DFT results

Compound; Space group; Case; Functional; Remark; Result
CaP3; P-1; -; HSE06 + spin-orbit coupling; -; "σ/τ at zero doping and T = 300 K 0.0018 ×10¹⁸ per Ω m s; σ/τ at zero doping and T = 600 K 0.12 ×10¹⁸ per Ω m s; σ/τ at zero doping and T = 900 K 0.64 ×10¹⁸ per Ω m s"
La2Pt2O7; Fd-3m; electrons; r2SCAN + spin-orbit coupling; The undoped crystal's own electrons and holes change the coefficient by 10 μV/K or more up to 10¹⁸ per cm³ at 900 K, and the second set's often at heavier doping and lower temperature too. Those values hang on the gap, and on giving electrons and holes the same relaxation time. r2SCAN usually makes a gap too narrow. HSE06 gives these bands a gap of 2.43 eV; "S at carrier concentration 1e+18 cm⁻³ and T = 300 K -559 μV/K; S at carrier concentration 1e+19 cm⁻³ and T = 300 K -362 μV/K; S at carrier concentration 1e+20 cm⁻³ and T = 300 K -176 μV/K; S at carrier concentration 1e+21 cm⁻³ and T = 300 K -51 μV/K"
L12 Zr3Al; -; -; DFT (r2SCAN); -; "mean onsite force constant of the zirconium atoms 121 N/m; mean onsite force constant of the aluminum atoms 97 N/m"
NaLa2(CO3)3F; P-6m2; -; DFT (r2SCAN); -; "root mean square atomic displacement (O, ∥ c, 298 K) 0.122 angstrom; 298 K rms displacement ⟨u_⊥c²⟩^(1/2) of oxygen atoms 0.100 angstrom; root mean square atomic displacement (F, ∥ c, 298 K) 0.082 angstrom; 298 K rms displacement ⟨u_⊥c²⟩^(1/2) of fluorine atoms 0.164 angstrom"